DFT results

Compound  Space group  Case  Functional  Remark  Result
Rh3Cu (11-20)  #187  film thickness 8.0 Å  HSE12  -  D(E) averaged from about 0.2 eV below to about 0.2 eV above EF 0.726 states/eV per atom
MgZr3Pt2PdAl2  Amm2  (010) surface, 18.6 Å film  DFT-LDA  -  D(E) averaged from about 0.2 eV below to about 0.2 eV above EF 0.722 states/eV per atom
V3Co7 (100)  #12  film thickness 18.6 Å  DFT (PBEsol)  doubtful: the cells may be in different spin or electronic states, so their differences needn't come from the stated change  D(E) averaged from about 0.2 eV below to about 0.2 eV above EF 1.006 states/eV per atom
CaPtAs (11-20)  #187  film thickness 4.2 Å  DFT-LDA  -  D(E) averaged from about 0.2 eV below to about 0.2 eV above EF 0.513 states/eV per atom
Nb  -  (001)-oriented slab, ca. 14 Å thick, outermost niobium exchanged for titanium  rMS-RPBEl  -  D(E) averaged from about 0.2 eV below to about 0.2 eV above EF 1.034 states/eV per atom; spin polarization ratio near the Fermi energy 10.89 %; maximum local spin moment 1.039 Bohr magnetons
Na2Fe2OSe2 (100)  #139  film thickness 6.0 Å  HSE12s  -  D(E) averaged from about 0.2 eV below to about 0.2 eV above EF 0.099 states/eV per atom; spin polarization ratio near the Fermi energy 54.89 %; maximum local spin moment 3.489 Bohr magnetons
Pt3Te2  R32  (10-11) surface, 14.1 Å film  DFT (PBEsol)  -  D(E) averaged from about 0.2 eV below to about 0.2 eV above EF 0.411 states/eV per atom
La5PSb4  I4/mmm  -  r2SCAN+D4  -  D(E) averaged from about 0.2 eV below to about 0.2 eV above EF 0.071 states/eV per atom
TiTaW2 (010)  #44  film thickness 6.8 Å  DFT-LDA  -  D(E) averaged from about 0.2 eV below to about 0.2 eV above EF 1.180 states/eV per atom
BaZnGa  P63/mmc  (11-20) surface, 10.9 Å film  TM  -  D(E) averaged from about 0.2 eV below to about 0.2 eV above EF 0.936 states/eV per atom
La2Ni2Ga (010)  #15  film thickness 11.0 Å  HSE06 hybrid DFT  -  D(E) averaged from about 0.2 eV below to about 0.2 eV above EF 0.605 states/eV per atom
Ni3Si4  #12  -  DFT (PBEsol)  -  D(E) averaged from about 0.2 eV below to about 0.2 eV above EF 0.329 states/eV per atom